LDA predicts that the MoW₂ (001) surface in Fmmm, orthorhombic (13.4 Å thick film) has a work function Φ of 4.74 eV. LDA predicts that a sheet of MoReS2Se2 in P21/m (1 layer) has a work function Φ of 4.62 eV. PBE gives the NbScB₂ (100) surface in Pmn2₁, orthorhombic (4.7 Å thick film) a work function Φ of 3.49 eV. r2SCAN predicts that a film with its surfaces parallel to the (100) planes of tungsten phosphide (WP) (thickness: approx. 9 Å) has a work function Φ of 5.01 eV. revPBE gives a film with its surfaces parallel to the (110) planes of CoGa (thickness: approx. 12 Å) a work function Φ of 4.54 eV. r2SCAN predicts that a film with its surfaces parallel to the (001) planes of niobium (Nb) (thickness: approx. 10 Å) has a work function Φ of 3.56 eV. optB88-vdW predicts that the (10-10) surface of Ti2HfCN2 in P-3m1 (8.0 Å film) has a work function Φ of 3.80 eV. PW91 gives the (001) surface of cadmium selenide (CdSe) in Fm-3m, cubic (8.6 Å thick film) a work function Φ of 5.23 eV. PBEsol gives the (001) surface of AuBe in P213 (7.0 Å film) a work function Φ of 4.92 eV. r2SCAN+rVV10 predicts that the Cr₂Nb₂CN (010) surface in P2₁/m, monoclinic (9.1 Å thick film) (remark: doubtful: a missing or small moment may come from starting with too little spin, or none) has a work function Φ of 4.03 eV. LDA gives Bi(Se) (site 1 of 2) in a sheet of Ga₃Te₂Se (25% Bi doping) (remark: doubtful) a work function Φ of 5.03 eV. PBEsol gives the WTiN₂ (11-20) surface in P-6m2, hexagonal (5.7 Å thick film) a work function Φ of 4.26 eV. PBEsol predicts that the MoW (100) surface in Cmmm, orthorhombic (6.3 Å thick film) has a work function Φ of 4.10 eV. PW91 predicts that the (0001) surface of hcp Pd in P63/mmc (6.8 Å film) has a work function Φ of 5.26 eV. Experimentally, Pd (Fm-3m) has a work function of 5 eV (polycrystal, preferred literature value). r2SCAN gives the Cu₅Ni (010) surface in C2/m, monoclinic (3.8 Å thick film) a work function Φ of 4.61 eV. PBEsol predicts that the (11-20) surface of PtIr in R-3m (8.2 Å film) has a work function Φ of 5.28 eV. PBE gives an isolated sheet of Sn₄SeS₃Te₄ a work function Φ of 5.15 eV. rVV10 predicts that the Ni₂PAs (11-20) surface in P-6m2, hexagonal (3.5 Å thick film) has a work function Φ of 4.83 eV. PBEsol predicts that the PtMn₃ (0001) surface in P6₃/mmc, hexagonal (5.9 Å thick film) (remark: doubtful) has a work function Φ of 5.33 eV. PBEsol predicts that the face-centered cubic lithium metal (110) surface (10.7 Å thick film) has a work function Φ of 2.97 eV. In experiments on Li (phase not stated), the work function is 2.9 eV (polycrystal, not well substantiated, field emission). PBEsol gives the TiHf₃C₂N₂ (110) surface in P4mm, tetragonal (11.4 Å thick film) a work function Φ of 3.12 eV. r2SCAN predicts that an isolated sheet of 1T-niobium disulfide (N = 5 layers) has a work function Φ of 5.49 eV. PBEsol gives the SnFe₃ (110) surface in Fm-3m, cubic (6.3 Å thick film) a work function Φ of 4.60 eV. LDA predicts that the Sn₂ZnNi (11-20) surface in P-3m1, trigonal (4.2 Å thick film) has a work function Φ of 4.64 eV. PBE gives the face-centered cubic cadmium (111) surface (22.7 Å thick film) a work function Φ of 3.90 eV. Measurements on Cd (phase not stated) find a work function of 4.08 eV (average of widely scattered measurements). PBEsol predicts that the Ni₃Nb (100) surface in Pmmn, orthorhombic (4.2 Å thick film) has a work function Φ of 4.89 eV. PBE predicts that the NiPdGeSi (100) surface in Pmn2₁, orthorhombic (5.0 Å thick film) has a work function Φ of 4.46 eV. PBE predicts that the B20 RuGe (001) surface (9.7 Å thick film) has a work function Φ of 4.56 eV. PBEsol gives the MnP-type nickel monosilicide (001) surface in Pnma, orthorhombic (13.8 Å thick film) a work function Φ of 4.48 eV. Experimentally, NiSi (Pnma) has a work function of 4.82 eV. PBEsol gives the (11-20) surface of WMoN in R3m (4.3 Å film) a work function Φ of 4.23 eV. PBE predicts that a film with its surfaces parallel to the (100) planes of MoTaGe₂Si₂ (slab thickness of about 8 Å, surface indexed in the ordered cell) has a work function Φ of 4.19 eV. r2SCAN gives the fcc thorium (110) surface (7.0 Å thick film) a work function Φ of 3.17 eV. In the lab, Th (Fm-3m) shows a work function of 3.4 eV (Richardson-Dushman fit, thermionic emission).